DFT results

We ran r2SCAN ΔSCF on r2SCAN+rVV10 geometries on a C atom (bonded to 3 H and N; one of 2 alike) of intact adsorbed SiMe3(NMe2) on amorphous Ta2O5 with 4.7 OH per nm² (coverage 0.79 per nm²) (remark: not checked against measurements; one small patch, and a learned potential made the glass; the surface is metastable, as it has a lower form; at best metastable, as a reacted form is lower) and found that its ΔBE(C 1s) vs. C bonded to 3 H and 1 N in Me3SiNMe2(g) is -1.37 eV, its initial-state C 1s binding-energy shift vs. C bound to 3 H and N in gas-phase (dimethylamino)trimethylsilane (DMATMS) is 0.09 eV and its core-hole screening contribution to the C 1s BE shift with respect to C bonded to 3 H and one N in the free Me3SiNMe2 molecule is -1.46 eV.
When a C atom (bonded to 2 H, O and C; one of 4 alike) of intact adsorbed Hf(OEt)4 on amorphous SiO2 with 4.1 OH per nm² (coverage 0.34 per nm²) is calculated with PBEsol ΔSCF on r2SCAN+rVV10 geometries (remark: not checked against measurements; one small patch, and a learned potential made the glass; the surface is metastable, as it has a lower form; at best metastable, as a reacted form is lower), the core-level C 1s binding-energy shift (relative to C bonded to 2 H, O and C in gaseous Hf(OEt)4) is 0.00 eV.
When a C atom (in C14H17Ru; bonded to H and 2 C, and to Ru of the surface) of reacted Ru(EtCp)2 (split into C14H17Ru (on Al and Ru) and H (on Ru)) on bare (110) face of RuAl (surface coverage 1.00 nm⁻²) is calculated with r2SCAN ΔSCF on r2SCAN+rVV10 geometries (remark: not checked against measurements; other products may be lower), the core-level C 1s binding-energy shift (relative to C bonded to H, 2 C and Ru in gaseous Ru(EtCp)2, the higher in binding energy of 2 such, after adding the adsorbate-free surface's work function) is -1.34 eV, the initial-state part of the C 1s shift (relative to C bonded to H, 2 C and Ru in gaseous Ru(EtCp)2, the higher in binding energy of 2 such, after adding the adsorbate-free surface's work function) is 1.17 eV and the final-state (screening) part of the C 1s shift (relative to C bonded to H, 2 C and Ru in gaseous Ru(EtCp)2, the higher in binding energy of 2 such, after adding the adsorbate-free surface's work function) is -2.51 eV.
When a C atom (bonded to 3 H and Si; one of 3 alike) of intact adsorbed SiMe3Cl on (100)-oriented Si0.5Ge0.5 with a bare surface (tilted dimers, p(2×2) superstructure) (surface coverage 0.82 nm⁻²) is calculated with r2SCAN ΔSCF on r2SCAN+rVV10 geometries (remark: not checked against measurements; one random arrangement of the alloy; at best metastable, as a reacted form is lower), the core-level shift (CLS) of C 1s relative to the C atom with 3 H and one Si as nearest neighbors in the free Me3SiCl molecule is -0.43 eV, the initial-state term of the C 1s BE shift, ref. C bonded to 3 H and Si in gaseous SiMe3Cl is 1.11 eV and the screening part of the carbon 1s chemical shift, ref. C bound to 3 H and Si in gaseous TMCS is -1.54 eV.
When a C atom (bonded to H, O and 2 C; C-O 1.43 Å, C-C 1.52 Å; one of 3 alike) of intact adsorbed Ti(OiPr)4 on hydroxylated α-Al2O3(0001) termination with 15.3 μ-OH/nm² (surface coverage 0.73 nm⁻²) is calculated with r2SCAN ΔSCF on r2SCAN+rVV10 geometries (remark: not checked against measurements), the core-level C 1s binding-energy shift (relative to C bonded to H, O and 2 C in gaseous Ti(OiPr)4) is -0.86 eV and the initial-state part of the C 1s shift (relative to C bonded to H, O and 2 C in gaseous Ti(OiPr)4) is -0.05 eV.
We ran r2SCAN ΔSCF on r2SCAN+rVV10 geometries on a C atom (in C2H6Al; bonded to 3 H and Al) of the adsorbed product of the step AlHMe2 → AlMe2* + H* on bare Mo(110) slab (surface coverage 0.89 nm⁻²) (remark: not checked against measurements; the product may have lower forms) and found that its core-level C 1s binding-energy shift (relative to C bonded to 3 H and Al in gaseous AlHMe2, after adding the adsorbate-free surface's work function) is -1.71 eV, its initial-state part of the C 1s shift (relative to C bonded to 3 H and Al in gaseous AlHMe2, after adding the adsorbate-free surface's work function) is 0.42 eV and its final-state (screening) part of the C 1s shift (relative to C bonded to 3 H and Al in gaseous AlHMe2, after adding the adsorbate-free surface's work function) is -2.13 eV.
When a C atom (in C12H33N4Zr; bonded to 2 H, N and C; C-N 1.45 Å, C-C 1.52 Å; one of 3 alike) of reacted Zr(NEtMe)4 (turned into C12H33N4Zr (with H from the slab, on O)) on (0001) face of beta-Si3N4 bearing 6.0 OH and 6.0 NH species per square nanometre (surface coverage 0.67 nm⁻²) is calculated with PBEsol ΔSCF on r2SCAN+rVV10 geometries (remark: not checked against measurements; the surface is metastable, as it has a lower form; other products may be lower), the ΔBE C 1s vs. C bonded to 2 H, N and C in Zr(NEtMe)4(g) is -0.19 eV.
We ran PBEsol ΔSCF on r2SCAN geometries on the Ti-F pair (Ti_{Si}–F_{i}) in 4H-SiC (4H polytype, charge +1, on the Si site with 4 C at 1.88 to 1.89 Å, atom: C with 1 F at 1.45 Å and 3 Si at 1.87 Å, 1.4 Å from the defect) (remark: such values missed their lab check) and found that its C 1s core-level shift relative to the same site in the perfect crystal is 2.46 eV and its ΔE_B(C 1s) relative to the perfect-crystal C site average is 2.48 eV.
We ran RPBE ΔSCF on r2SCAN+rVV10 geometries on a C atom (bonded to 3 H and Al; one of 2 alike) of intact adsorbed AlMe2(OiPr) on bare Cu(111) (coverage 0.67 per nm²) (remark: not checked against measurements) and found that its ΔBE (C 1s, adsorbate-free surface WF added) vs. C bonded to 3 H and Al in the gas-phase DMAI monomer, AlMe2(OiPr) is -2.04 eV.
When a C atom (bonded to 2 O, and to O and Zr of the surface) of intact adsorbed CO2 on clean m-ZrO2(-111) (surface coverage 0.75 nm⁻²) is calculated with r2SCAN ΔSCF on r2SCAN+rVV10 geometries (remark: not checked against measurements; less sure, as electrons probably drifted into a level that the hole pulls down), the ΔE_B(C 1s) relative to C bound to 2 O in CO2(g) is -3.08 eV and the final-state contribution to the C 1s core-level shift relative to C bonded to 2 O in gas-phase CO2 is -2.99 eV.
We ran r2SCAN ΔSCF on r2SCAN+rVV10 geometries on a C atom (in C2H7N, which has no bond to the surface; bonded to 3 H and N; one of 2 alike) of reacted Hf(NMe2)4 (split into C6H18HfN3 (on Hf and O) and C2H7N (with H from the slab, with no bond to the surface)) on surface-hydroxylated m-HfO2(-111) (2.3 OH_t and 2.3 OH_br per nm²) (surface coverage 0.76 nm⁻²) (remark: not checked against measurements; other products may be lower) and found that its core-level C 1s binding-energy shift relative to C bonded to 3 H and N in gaseous Hf(NMe2)4, a mean over 8 such atoms is -0.14 eV, its initial-state effect on the C 1s CLBE shift, referenced to C bonded to 3 H and N in Hf(NMe2)4 vapor, mean over 8 such atoms is 0.59 eV and its C 1s core-level shift, final-state (screening) term, referenced to the average over 8 C bound to 3 H and N in gaseous TDMAH is -0.73 eV.
When a C atom (bonded to 1 C at 1.58 Å and 3 Si at 1.91 to 1.95 Å; 1.7 Å from the defect's centre; 3.2 Å into the 4H-SiC from the interface at the C face (000-1) of 4H-SiC) at a Si vacancy (charge +1; spin moment 1 μB; 3.8 Å into the 4H-SiC from the interface at the C face (000-1) of 4H-SiC) in a stack of SiO2 on the polar faces of 4H-SiC is calculated with PBEsol ΔSCF on HSE06 geometries (remark: atoms' shifts narrowly missed their lab check; one small model of the interface; the mean of any spin-split line; atoms move off their sites), the E_B(C 1s) − ⟨E_B⟩(C 1s inside defect-free 4H-SiC) is 1.15 eV.